{"formula": "hydroxylated monoclinic HfO2(-111), with 2.3 terminal OH and 2.3 bridging OH per nm²", "case": "surface Hf atom (bonded to 6 O, and to F of the adsorbate; 1.6 Å below the adsorbate-free surface's top heavy atom; one of 2 alike) beside intact adsorbed HfF4, coverage 0.76 per nm²", "xc": "PBEsol ΔSCF on r2SCAN+rVV10 geometries", "remark": "its lab check passed, but had no case like this; its calibration, in a metal, may not carry over; less sure for a transition metal in a compound", "core-level Hf 4f7/2 binding energy (from the vacuum level of the adsorbate-free surface, calibrated to one measured line) [eV]": 21.22}
{"formula": "amorphous SiO2 surface with OH at an areal density of 4.1 nm⁻²", "case": "Hf atom (in Cl3Hf; bonded to 3 Cl, and to 2 O of the surface) of the adsorbed product of the step O-H* + HfCl4 → O-HfCl3* + HCl, at a coverage of 0.69/nm²", "xc": "HSE06 ΔSCF on r2SCAN+rVV10 geometries", "remark": "its lab check passed, but had no case like this; one small patch, and a learned potential made the glass; the surface is metastable, as it has a lower form; its calibration, in a metal, may not carry over; the product may have lower forms; less sure for a transition metal in a compound", "core-level Hf 4f7/2 binding energy (from the vacuum level of the adsorbate-free surface, calibrated to one measured line) [eV]": 23.23}
{"formula": "hydroxylated (111) surface of bixbyite-type Y2O3 with a bridging OH coverage of 3.1 nm⁻²", "case": "Hf atom (in Cl3Hf; bonded to 3 Cl, and to 2 O of the surface) of the adsorbed product of the step O-H* + HfCl4 → O-HfCl3* + HCl, at a coverage of 0.52/nm²", "xc": "HSE06 ΔSCF on r2SCAN+rVV10 geometries", "remark": "its lab check passed, but had no case like this; its calibration, in a metal, may not carry over; the product may have lower forms; less sure for a transition metal in a compound", "core-level Hf 4f7/2 binding energy (from the vacuum level of the adsorbate-free surface, calibrated to one measured line) [eV]": 20.33}
{"formula": "Si(100)-(2×1):H with H–Si–Si–H dimers", "case": "Hf atom (bonded to 4 Cl and H) of intact adsorbed HfCl4, at a coverage of 0.85/nm²", "xc": "r2SCAN ΔSCF on r2SCAN+rVV10 geometries", "remark": "its lab check passed, but had no case like this; its calibration, in a metal, may not carry over; less sure, as electrons probably drifted into a level that the hole pulls down; less sure for a transition metal in a compound", "core-level Hf 4f7/2 binding energy (from the vacuum level of the adsorbate-free surface, calibrated to one measured line) [eV]": 22.47}